| Crystal | Symmetry | System | Theory | N(E) within ~0.4 eV of E_F [states/eV per atom] |
|---|---|---|---|---|
| NbTaC | No. 156 | neutral B interstitial (B(i)), 27-atom host supercell | LAK | 0.320 |